{"compound": "Cu1 K1 S4 Y2", "space_group": "Cmcm", "system": "(001) plane strained biaxially by -1%", "method": "DFT (PBE)", "remark": "doubtful: the differences between the cells may be largely numerical noise or rounding", "electron effective mass m* [m_e]": 0.68}
{"compound": "B-tantala", "space_group": "C2/c", "system": "(001) plane strained biaxially by +2.4%", "method": "DFT (PBEsol)", "remark": "doubtful", "electron effective mass m* [m_e]": 1.79}
{"compound": "MoSeTe", "space_group": "Pm", "system": "+0.8% biaxial strain in the (001) plane", "method": "rev-vdW-DF2", "electron effective mass m* [m_e]": 0.79}
{"compound": "GeSi5N8", "space_group": "Pm", "system": "+1.5% uniaxial strain along [010]", "method": "GFN1-xTB (tight binding)", "electron effective mass m* [m_e]": 0.87}
{"compound": "Al1 Ga3 P4", "space_group": "P3m1", "system": "+1% uniaxial strain parallel to [0001]", "method": "rSCAN", "electron effective mass m* [m_e]": 0.29}
{"compound": "Cd1 S3 Se1 Zn3", "space_group": "P3m1", "method": "DFT (PBEsol)", "electron effective mass m* [m_e]": 0.13}
{"compound": "21R-silicon carbide", "space_group": "R3m", "system": "(0001) plane strained biaxially by -0.8%", "method": "GFN1-xTB (tight binding)", "electron effective mass m* [m_e]": 0.57, "lab value": "unstrained SiC (α, wurtzite, P63mc): electron mass 0.6 m_e"}
{"compound": "Al3 As1 Sb2", "space_group": "P3m1", "method": "WC", "electron effective mass m* [m_e]": 0.09}
{"compound": "cubic spinel cadmium indate", "system": "(110) plane strained biaxially by +0.75%", "method": "DFT (PBE)", "electron effective mass m* [m_e]": 0.15}
{"compound": "Mo1 S2 Se2 W1", "space_group": "P6̄m2", "method": "PBE+D3(BJ)", "electron effective mass m* [m_e]": 0.50}
{"compound": "Ge2 Sc2 Te5", "space_group": "P3̄m1", "method": "DFT (LDA)", "electron effective mass m* [m_e]": 0.44}
{"compound": "Ba1 Hf1 O6 Sr1 Ti1", "space_group": "P4/nmm", "method": "DFT (PBE)", "remark": "doubtful", "electron effective mass m* [m_e]": 0.71}
{"compound": "S3 Se1 Sn2", "space_group": "Pm", "system": "+3% equibiaxial strain in (100), other strain components zero", "method": "PBE+D3(BJ)", "remark": "doubtful", "electron effective mass m* [m_e]": 0.39}
{"compound": "zirconium germanate", "space_group": "P4̄m2", "system": "at a pressure of 6 GPa", "method": "DFT (LDA)", "electron effective mass m* [m_e]": 0.26}
{"compound": "layered lithium niobite", "system": "(112̄0) plane strained biaxially by +1%", "method": "DFT (PBEsol)", "electron effective mass m* [m_e]": 1.46}
{"compound": "Cd4 Mg1 Te6 Zn1", "space_group": "Cm", "system": "+1% equibiaxial strain in (001), other strain components zero", "method": "DFT (r2SCAN)", "electron effective mass m* [m_e]": 0.11}